First-principles data

According to PET-OMat-S (machine-learned potential), the (10-10) surface plane of Co<sub>5</sub>Pd in P-3m1 (13.1 Å film) has a surface energy of 1.99 J/m². At the MACE-MPA-0 (machine-learned potential) level, a neutral Te-on-Pt antisite (next to 3 S and 3 Se) in Pt3S2Se2Te2 in P3m1 (36-atom cell, from the pure elements) (remark: doubtful: it includes the strain energy of another functional's geometry) shows a defect formation energy of 1.85 eV. According to DFT-HSE06, a Ge dopant on a Fe site in Li-aegirine (FeLiO<sub>6</sub>Si<sub>2</sub>) in C2/c (1 in 4) (remark: not the ground state) has a lattice constant a of 9.636 Å, a lattice constant b of 8.721 Å, a lattice constant c of 5.302 Å, a mean distance from the doped site to its 6 nearest neighbours of 1.904 Å and a change in volume per atom of -0.781 %. At the DFT-r2SCAN level, Fe substituting for Ni in VNi2Al in Fm-3m (1 in 16) (remark: doubtful) shows a density of states within about 0.4 eV of the Fermi level of 0.923 states/eV per atom, a spin polarisation near the Fermi level of 1.45 %, a net spin moment of the cell of 3.25 μB and a largest spin moment on one atom of 2.104 μB. At the r²SCAN+SOC level, a Ge dopant on a Si site in Co<sub>3</sub>Si<sub>2</sub>Zr in P6/mmm (1 in 12) shows a density of states within about 0.4 eV of the Fermi level of 0.570 states/eV per atom. At the DFT-HSE06 level, CrCsSe<sub>2</sub> in R-3m shows a calculated band gap of 1.70 eV. As measured, InGaO3 (β-Ga2O3 type, C2/m) has a band gap of 3.3 eV (approximate). According to DFT-r2SCAN, InGaO3 in Cmc21 has a calculated band gap of 2.15 eV. At the DFT-r2SCAN level, the (010) surface plane of CsO<sub>3</sub>V in Pbcm (12.1 Å film) shows an electron affinity of 2.88 eV. At the DFT-HSE06 level, the (110) surface plane of AlLi<sub>2</sub>Pt in F-43m (10.6 Å film) (remark: doubtful: it includes the strain energy of another functional's geometry) shows a surface energy of 1.08 J/m². At the HISS level, the (010) surface plane of Co<sub>3</sub>Cu<sub>3</sub>Ta<sub>2</sub> in Cm (5.4 Å film) (remark: doubtful: it includes the strain energy of another functional's geometry) shows a surface energy of 2.77 J/m². According to DFT-PBEsol, AgBaBiSr in F-43m has a lowest optical phonon at the zone centre (negative if imaginary) of 52.20 cm⁻¹. According to DFT-HSE06, a neutral Bi vacancy defect (7-fold site) in Bi<sub>4</sub>LiNb<sub>3</sub>O<sub>14</sub> in C2/c (44-atom cell) has a mean outward shift of the defect site's first shell of neighbours of 0.250 Å and a largest shift of a host atom of 1.052 Å. According to DFT-PBEsol, the (010) surface plane of Al<sub>4</sub>GaP<sub>2</sub>Sb<sub>3</sub> in Cm (8.3 Å film) has a surface energy of 0.66 J/m². At the DFT-HSE06 level, the (110) surface plane of Hf<sub>2</sub>InZn in P4/mmm (10.7 Å film) shows a density of states within about 0.2 eV of the Fermi level of 0.790 states/eV per atom. According to DFT-HSE06, CaGa<sub>3</sub>Ir in I4mm has a density of states within about 0.2 eV of the Fermi level of 0.405 states/eV per atom. According to vdW-DF2, Ni3W in Pm-3m has a density of states within about 0.4 eV of the Fermi level of 1.496 states/eV per atom, a spin polarisation near the Fermi level of 19.69 % and a largest spin moment on one atom of 0.641 μB.